Calculated properties

When a C atom (in CH3S; bonded to 3 H and S) of reacted MeSH (split into CH3S (on Rh) and H (on Rh)) on pristine Rh(111) (adsorbate coverage of 1.01 per nm²) is calculated with PBEsol ΔSCF on r²SCAN+rVV10 geometries (remark: its lab check passed, but had no case like this; other products may be lower), the core-level C 1s binding energy (from the Fermi level, calibrated to one measured line) is 284.93 eV.
When substitutional Si on the C site at the interstitial-type Frank partial dislocation in C (No. 227) (Burgers vector 1/3⟨111⟩, line along ⟨110⟩, fault plane (111), core structure: 5/7 ring, with every atom fourfold, one defect per 10.1 Å of line) is calculated with HSE06 on r²SCAN geometries (remark: not checked against measurements), the most stable charge state (at the core, Fermi level at mid-gap) is 0.00 e and the most stable charge state (in the bulk, Fermi level at mid-gap) is 0.00 e.
When zinc substituting for hafnium near the interface of amorphous HfO₂ on amorphous InGa₃Zn₂O₈ (z = 2.5 Å into a-HfO₂ (z = 0 at interface 2), bonding neighbors: 6 O) is calculated with HSE06 hybrid DFT (remark: one site in one model; includes a wider rearrangement of the stack; involves a charge at which the stack's own anions bond to each other; this method missed its lab check), the effective correlation energy U (charge +2) is 0.76 eV.
We ran G0W0@ωB97X-D3(BJ)//ωB97X-D3(BJ) on gaseous NbO(OMe) (name: methoxooxoniobium) (remark: not checked against measurements) and found that its binding energy of occupied level 13 (counted from the highest, with levels of like energy grouped) is 30.4 eV.
We ran DD-PBE0 on HSE06 geometries on the Al–F complex (Al_{Zr}–F_{O}) in ordered Hf₀.₅Zr₀.₅O₂ (No. 7) (polar orthorhombic phase, Hf and Zr in alternate (001) planes, charge -1, spin 1/2, on the O site with 1 Hf and 2 Zr at a mean 2.11 Å, about C1 symmetry, nucleus: Zr with 7 O at 2.06 to 2.29 Å, 3.49 Å from the atom with the most spin) (remark: hardly checked against measurements for such a metal; much of the isotropic part may be the PAW potential's error; the isotropic part is numerically unsure by about 3 MHz; the orbital term is left out, and may be large; the isotropic part lacks core polarization) and found that its isotropic ⁹¹Zr hyperfine coupling a is 12.7 MHz.
When in-plane diffusion of Fe in the Σ = 7 (321)[-111] symmetric tilt grain boundary of Al (fcc) is calculated with RPBE (remark: the same calculation in r2SCAN missed its lab check), the activation energy including any defect formation (along [-111]) is 1.26 eV and the activation energy including any defect formation (along [1-45]) is 1.26 eV.
When the aqueous cleavage of the In-O bond of In(OH)2(H2O)-OIn(OH)2(H2O) (a cluster model of In2O3) by NH2OH (by its O) (3 further explicit waters, etchant at 1 mol/L, a path on which the metal first binds the new group) is calculated with ωB97M-V/SMD//B3LYP-D4 (remark: this method missed its lab check; in ωB97M-V/SMD it lies below a neighboring minimum, so is no barrier from that side; includes the metal's uptake of water; the metal may hold too few waters; forms with a further bridge, which can be much lower, were left out), the Gibbs energy of the third transition state relative to the separated reactants (In-O breaks, 25 °C) is -27.4 kJ/mol.
When the Al interstitial (Alᵢ) in rhombohedral Bi₂Se₃ (No. 166) is calculated with HSE06 hybrid DFT, the distance from the Al atom to its nearest neighbour, Se (charge +3) is 2.34 Å.